DFT results

Calculations on a C atom (in C2H3O2; bonded to 2 O and C) of reacted acetic acid (split into C2H3O2 (on Si) and H (on O)) on dried a-SiO₂ with strained, exposed Si atoms and 1.4 free OH groups per nm² (surface concentration Γ = 0.69 nm⁻²) with HSE06 ΔSCF on r²SCAN+rVV10 geometries (remark: its lab check passed, but had no case like this; one small patch, and a learned potential made the glass; the surface is metastable, as it has a lower form; other products may be lower; less sure, as electrons probably drifted into a level that the hole pulls down) yield a C 1s core-electron binding energy (CEBE) from the adsorbate-free substrate's vacuum level on a scale anchored to one measured line of 295.45 eV.
Calculations on a C atom (bonded to H and 2 C; 3.3 Å above the adsorbate-free surface's top heavy atom) of intact adsorbed pyridine on clean (001)-oriented C54 TiSi₂ surface (surface concentration Γ = 0.64 nm⁻²) with r²SCAN ΔSCF on r²SCAN+rVV10 geometries (remark: its lab check passed, but had no case like this; the thin slab distorts; the surface is metastable, as it has a lower form) yield a C 1s binding energy (referenced to the Fermi level, calibrated to one measured line) of 284.35 eV.
With PBEsol ΔSCF on r²SCAN+rVV10 geometries, we obtain for a C atom (bonded to H and 2 C) of intact adsorbed pyrrole on clean (0001) face of Al₂O₃ in the alpha phase (surface concentration Γ = 0.73 nm⁻²) a C 1s core-electron binding energy (CEBE) from the adsorbate-free substrate's vacuum level on a scale anchored to one measured line of 290.06 eV.
With HSE06 ΔSCF on r²SCAN+rVV10 geometries, we obtain for a C atom (bonded to 3 H and N) of gaseous 4-methylamino-3-penten-2-one (Hacnac) (isolated molecule) a C 1s binding energy (referenced to the vacuum level, calibrated to one measured line) of 291.98 eV and a C 1s binding energy shift relative to C bonded to 4 H in gas-phase CH₄ of 1.14 eV.
With RPBE ΔSCF on r²SCAN+rVV10 geometries, we obtain for a C atom (bonded to O and Ru, and to 3 Ru of the surface; one of 2 alike) of intact adsorbed RuCpEt(CO)2 on Ru(0001) with one hcp-bound O atom per four top-layer Ru atoms (2×2 periodicity) (surface concentration Γ = 0.99 nm⁻²) (remark: its lab check passed, but had no case like this; at best metastable, as a reacted form is lower) a C 1s binding energy (referenced to the Fermi level, calibrated to one measured line) of 285.46 eV.
Calculations on a C atom (bonded to 3 F and C; one of 2 alike) of intact adsorbed hexafluoroacetylacetone (enol) on hydroxylated monoclinic ZrO₂(-111) surface (4.5 bridging OH/nm²) (surface concentration Γ = 0.75 nm⁻²) with PBEsol ΔSCF on r²SCAN+rVV10 geometries (remark: its lab check passed, but had no case like this; at best metastable, as a reacted form is lower; a bond of the surface opens) yield a C 1s core-electron binding energy (CEBE) from the adsorbate-free substrate's vacuum level on a scale anchored to one measured line of 296.65 eV.
Calculations on a C atom (in C4MoO4; bonded to O and Mo, and to Rh of the surface) of reacted Mo(CO)6 (split into C4MoO4 (on Rh) and 2 × CO (on Rh)) on adsorbate-free Rh (111) facet (surface concentration Γ = 1.01 nm⁻²) with RPBE ΔSCF on r²SCAN+rVV10 geometries (remark: its lab check passed, but had no case like this; other products may be lower) yield a C 1s binding energy (referenced to the Fermi level, calibrated to one measured line) of 285.02 eV.
With PBEsol ΔSCF on r²SCAN+rVV10 geometries, we obtain for a C atom (in C3H3N2; bonded to H, C and N; one of 2 alike) of reacted imidazole (split into C3H3N2 (on Mo) and H (on Mo)) on O(2×1)/Mo(110) with threefold-hollow adsorption at θ_O = 0.5 (surface concentration Γ = 0.89 nm⁻²) (remark: its lab check passed, but had no case like this; other products may be lower) a C 1s binding energy (referenced to the Fermi level, calibrated to one measured line) of 285.19 eV.
Calculations on a C atom (bonded to 3 H and Al; C-Al 1.96 Å) of intact adsorbed AlMe3 on amorphous HfO2 with 6.7 OH per nm² (coverage 0.84 per nm²) with HSE06 ΔSCF on r²SCAN+rVV10 geometries (remark: its lab check passed, but had no case like this; one small patch, and a learned potential made the glass; a bond of the surface opens) yield a C 1s core-electron binding energy (CEBE) from the adsorbate-free substrate's vacuum level on a scale anchored to one measured line of 287.81 eV.
With PBEsol ΔSCF on r²SCAN+rVV10 geometries, we obtain for a C atom (bonded to 2 O, and to Si of the surface) of intact adsorbed CO2 on bare Si(100), with buckled dimers (p(2×2)) (coverage 0.85 per nm²) (remark: less sure, as electrons probably drifted into a level that the hole pulls down) a C 1s core-electron binding energy (CEBE) from the adsorbate-free substrate's vacuum level on a scale anchored to one measured line of 292.08 eV.
With RPBE ΔSCF on r²SCAN+rVV10 geometries, we obtain for a C atom (in CH3; bonded to 3 H, and to 3 W of the surface) of reacted SiMe3(NHSiMe3) (split into C5H16NSi2 (on W) and CH3 (on W)) on adsorbate-free W (110) facet (surface concentration Γ = 0.88 nm⁻²) (remark: its lab check passed, but had no case like this; other products may be lower) a C 1s binding energy (referenced to the Fermi level, calibrated to one measured line) of 284.47 eV.
Calculations on a C atom (bonded to F, and to 3 Ir of the surface) of intact adsorbed CF on adsorbate-free Ir (111) facet (surface concentration Γ = 0.98 nm⁻²) with PBEsol ΔSCF on r²SCAN+rVV10 geometries (remark: its lab check passed, but had no case like this) yield a C 1s binding energy (referenced to the Fermi level, calibrated to one measured line) of 285.87 eV.